Calculated properties

HSE06 run on Mo₂NaK₃O₈ (space group P3̄m1, no. 164), sulfur atom occupying an oxygen lattice site (3-fold site), sublattice concentration 1/24 finished: a = 6.227 Å, length of lattice vector c = 7.709 Å, average nearest-neighbor distance at the doped site = 2.225 Å, atomic volume change ΔΩ/Ω_0 = 4.083 %
r²SCAN run on NbTa₂Si₂ (space group P4/mbm, no. 127), scandium atom occupying a niobium lattice site, sublattice concentration 1/6 finished: a = 6.726 Å, length of lattice vector c = 3.494 Å, ⟨d⟩ from the doped site to its 4 NNs = 2.656 Å, atomic volume change ΔΩ/Ω_0 = 0.426 %
r²SCAN run on GaZn₈Ag₄ (space group Pmm2, no. 25), cadmium atom occupying a silver lattice site (site 3 of 4), doped with 12.5% cadmium finished: a = 2.778 Å, lattice parameter b = 4.393 Å, length of lattice vector c = 17.00 Å, ⟨d⟩ from the doped site to its 12 NNs = 2.801 Å, atomic volume change ΔΩ/Ω_0 = 1.074 %
r²SCAN run on NiAs-type CuSn, antimony atom occupying a copper lattice site, sublattice concentration 1/16 finished: a = 4.217 Å, length of lattice vector c = 5.040 Å, ⟨d⟩ from the doped site to its 8 NNs = 2.893 Å, atomic volume change ΔΩ/Ω_0 = 4.366 %
r²SCAN run on W₂As₃ (space group C2/m, no. 12), zinc atom occupying a tungsten lattice site (8-fold site), sublattice concentration 1/12 finished: a = 13.20 Å, lattice parameter b = 3.360 Å, length of lattice vector c = 9.623 Å, ⟨d⟩ from the doped site to its 8 NNs = 2.696 Å, atomic volume change ΔΩ/Ω_0 = 0.864 %
r2SCAN+rVV10 run on CoTe (space group P4/nmm, no. 129) finished: a = 3.711 Å, length of lattice vector c = 6.042 Å
r²SCAN run on CuB4O7 (space group Cmcm), Al substituting for B (site 2 of 2), 1 in 16 finished: a = 10.97 Å, lattice parameter b = 6.532 Å, length of lattice vector c = 5.131 Å, ⟨d⟩ from the doped site to its 4 NNs = 1.702 Å, atomic volume change ΔΩ/Ω_0 = 2.903 %
HSE06 run on GeO₂ (space group Pna2₁, no. 33) finished: a = 5.237 Å, lattice parameter b = 7.224 Å, length of lattice vector c = 5.130 Å, volumetric mass density = 3.581 g/cc, average nearest-neighbor distance = 1.738 Å, minimum interatomic distance = 1.738 Å [measured: GeO2 (tetragonal, P42/mnm): density = 6.28 g/cm³ (single crystal)]
r2SCAN+D3(BJ) run on 1T-PtS₂ (space group P3̄m1, no. 164), titanium atom occupying a platinum lattice site, sublattice concentration 1/9 finished: a = 3.515 Å, length of lattice vector c = 5.377 Å, ⟨d⟩ from the doped site to its 6 NNs = 2.443 Å, atomic volume change ΔΩ/Ω_0 = 2.187 %
r²SCAN run on Pb2HgSnTe4 (space group P2/m) finished: a = 7.810 Å, lattice parameter b = 4.506 Å, length of lattice vector c = 7.866 Å, volumetric mass density = 7.941 g/cc, average nearest-neighbor distance = 3.154 Å, β angle of the conventional unit cell = 110.0 deg
PBEsol run on Ni₂PdCo₂ (space group R3m, no. 160) finished: a = 2.537 Å, length of lattice vector c = 30.70 Å
r²SCAN run on NbZrPb₂O₆ (space group R3m, no. 160) finished: a = 5.814 Å, length of lattice vector c = 14.43 Å